Simulation summary

Sc9Zr4Re23 (11-20) [P31m]; r2SCAN meta-GGA; surface energy per unit area: 2.68 J m-2